First-principles data

We ran r²SCAN+rVV10 on a C atom (in C3H7Cl2Si; bonded to 3 H and C) of reacted Si(nPr)Cl3 (split into C3H7Cl2Si (on O) and Cl (on Si)) on dried amorphous SiO2, with strained, exposed Si and 1.4 free OH per nm² (coverage 0.69 per nm²) (remark: one small patch, and a learned potential made the glass; the surface is metastable, as it has a lower form; other products may be lower) and found that its d_C-H is 1.09 Å, its bonded C–C distance is 1.52 Å and its perpendicular height above the outermost heavy atom of the adsorbate-free substrate is 4.2 Å.